Simulation summary

Within DFT (LDA), TaNbNi8Al2 (P-4m2, No. 115) is found to have an average DOS within approximately ±0.4 eV of the Fermi level of 0.869 states/eV per atom.

A free-standing 2D crystal of LaH2Cl (R-3m, No. 166) (number of layers: 3) was studied in r2SCAN+D3(BJ), where its harmonic average of the effective mass of holes over crystal directions equals 0.346 m₀.

Within SevenNet-l3i5 (machine-learned potential), Ta3NbZn12 (P-6m2) is found to have a G_VRH of 10.99 GPa, a VRH Young's modulus of 31.60 GPa, an elastic stiffness c11 of 98.65 GPa, an elastic stiffness c12 of 93.15 GPa, an elastic stiffness c13 of 58.70 GPa and an elastic stiffness c33 of 137.5 GPa.

Ga4TeS3 (Cm, No. 8) was studied in rVV10, where its formation energy per atom equals -0.61 eV/atom.

Within DFT-r2SCAN, a neutral nitrogen vacancy (V_N) in PtNiC6N6 (Fm-3m, No. 225) (calculated in a cell of 28 atoms) is found to have a total spin magnetic moment of the cell of 4.999 μB and a max. atomic spin moment m_s of 1.684 μB.

Magnesium substituting for gallium (Mg_Ga) in MAX-phase Mo2GaC (substituted fraction x = 1/8) was studied in DFT-r2SCAN, where its length of lattice vector a equals 3.050 Å, its unit-cell parameter c equals 13.23 Å, its average nearest-neighbor distance at the 12-coordinate dopant site equals 2.953 Å and its relative change in mean atomic volume equals 0.368 %.

S substituting for N in Ti3Zn3N (Fd-3m) (1 in 4) was studied in r2SCAN+D3(BJ), where its substitution energy E_sub equals 1.01 eV.

Within MS-B86bl, a (100) slab of HfPt2Cu (approximately 8 Å in thickness, {110}-oriented in the parent tetragonal frame, zinc in place of the outermost copper) is found to have an E_vac − E_F of 4.48 eV.

The (10-11) surface plane of Pd2AgSn4 (R-3m, No. 166) (3.7 Å thick film) was studied in DFT-r2SCAN, where its E_surf equals 0.68 J/m^2.

Within OFR2, the (100) surface plane of SrZn3 (Pmmn, No. 59) (8.6 Å thick film) is found to have an E_vac − E_F of 3.25 eV.

Within DFT-r2SCAN, body-centered cubic molybdenum is found to have an average DOS within approximately ±0.4 eV of the Fermi level of 0.636 states/eV per atom.

Within DFT-r2SCAN, a neutral thallium vacancy (V_Tl) in CaTl3 (Pm-3m, No. 221) (calculated in a cell of 32 atoms) (remark: doubtful) is found to have an average DOS within approximately ±0.4 eV of the Fermi level of 0.580 states/eV per atom.

Ta substituting for W (site 1 of 2) in W2VSnS8 (Cm) (1 in 4) was studied in rVV10, where its substitution energy E_sub equals -1.00 eV.

A free-standing 2D crystal of Bi2In2Sb2Te9 (Cm, No. 8) (number of layers: 2) was studied in r2SCAN+D3(BJ), where its calculated minimum direct energy gap equals 0.372 eV.

Within r2SCAN+D3(BJ), CuInSbS4 (Imma, No. 74) is found to have a formation energy per atom of -0.52 eV/atom.

Iron substituting for zinc (Fe_Zn) in zinc aluminum telluride (ZnAl2Te4) (I-4, No. 82) (substituted fraction x = 1/5) was studied in DFT-HSE06, where its calculated widest gap in the density of states around E_F equals 2.198 eV, its calculated energy separation between the highest filled and lowest empty states equals 2.198 eV, its total spin magnetic moment of the cell equals 4 μB and its max. atomic spin moment m_s equals 3.539 μB.

A neutral Pt vacancy (site 2 of 5) in Mg3WPt12 (P4/mmm) (32-atom cell) was studied in optB86b-vdW, where its average DOS within approximately ±0.4 eV of the Fermi level equals 0.703 states/eV per atom.

The (100) surface plane of La4Cu2O (I4/mmm, No. 139) (7.4 Å thick film) was studied in DFT-HSE06, where its E_vac − E_F equals 2.59 eV.

Ti3SiN2 (P63/mmc, No. 194) was studied in r2SCAN+D3(BJ)-ATM, where its average DOS within approximately ±0.4 eV of the Fermi level equals 0.370 states/eV per atom.

The (110) surface plane of CaBi (P4/mmm, No. 123) (7.9 Å thick film) was studied in DFT-HSE06, where its calculated band gap equals 0.00 eV.

Sr2Pd3AlSi4 (P-4m2, No. 115) was studied in optB88-vdW, where its average DOS within approximately ±0.4 eV of the Fermi level equals 0.379 states/eV per atom.

Hafnium substituting for lanthanum (Hf_La) (site 1 of 2) in LaZnSn (P63/mmc, No. 194) (substituted fraction x = 1/12) was studied in rev-vdW-DF2 (remark: doubtful: it includes the strain energy of another functional's geometry), where its substitution energy E_sub equals 2.40 eV.

Calcium substituting for indium (Ca_In) in PdIn (Pm-3m, No. 221) (substituted fraction x = 1/16) was studied in WC, where its average DOS within approximately ±0.4 eV of the Fermi level equals 0.367 states/eV per atom.

Within DFT-r2SCAN, the (11-20) surface plane of NiAs-type IrSb (10.0 Å thick film) is found to have an E_vac − E_F of 5.00 eV.

Gd3Pd3Cd2Sn (Amm2, No. 38) was studied in DFT-HSE06, where its volume equals 22.3 Å³/atom.

Within MS0, a neutral hydrogen interstitial (H_i) in hafnium iodide (HfI4) (P-1, No. 2) (calculated in a cell of 30 atoms) is found to have a total spin magnetic moment of the cell of 1 μB and a max. atomic spin moment m_s of 0.286 μB.

Within TM, a neutral barium vacancy (V_Ba) (site 1 of 3) in LiBa5Nb4O15 (R-3m, No. 166) (25-atom cell, chemical potentials of the pure elements) (remark: doubtful: it includes the strain energy of another functional's geometry) is found to have a ΔE_f of 6.92 eV.

Within DFT-r2SCAN, HfV8Mo3 (P3m1, No. 156) is found to have a length of lattice vector a of 5.012 Å and a unit-cell parameter c of 8.055 Å.

Within optB86b-vdW, a sheet of MoTe2 is found to have a CBM depth below vacuum of 3.91 eV.

Within DFT-r2SCAN, Ta6Mo (I4/mmm, No. 139) is found to have a volume of 17.7 Å³/atom.

Within SG4, the (11-20) surface of YAuO2 (R-3m) (12.4 Å film) is found to have a calculated minimum direct energy gap of 2.565 eV.

The (0001) surface plane of Mn2PtNi9 (P-3m1, No. 164) (12.3 Å thick film) was studied in DFT-PBEsol, where its mean nearest-neighbour (NN) spacing equals 2.478 Å, its slab thickness between the outermost nuclei equals 10.41 Å and its shortest nearest-neighbor distance equals 2.463 Å.